Crystal  Symmetry  Functional  Maximum absolute local magnetic moment on W (atomic-sphere integration) [μ_B]
Sr₂LaWO₆  P1̄, triclinic  HSE06  0.86